Computed values

Crystal  Case  Theory  Remark  E_TS(covered) − E_TS(clean), both relative to the gas phase [eV]
elementary step (CH₃)₂NNH₂* → CH₃N(CH₂)NH₂* + H* on C₆H₆-covered Mo(110) with 1.7 preadsorbed C₆H₆ per nm²  1.75 nm² cell  rev-vdW-DF2  this method missed its lab check on clean surfaces' barriers; the clean surface's cell may differ in width  0.28
ALD surface step N₂H₄* + Cl* → NH₂NH* + HCl* on Ir(111) with 7.8 nm⁻² of preadsorbed Cl  1.03 nm² cell  r²SCAN+rVV10//rev-vdW-DF2  the same calculation in rev-vdW-DF2 missed its lab check on clean surfaces' barriers; the barrier may be too high, as the path starts above the reactants' lowest state; the layer rearranges into a higher form than its reference, and a lower one may exist; the search may have missed a lower arrangement of the layer; it binds differently on the clean surface  0.41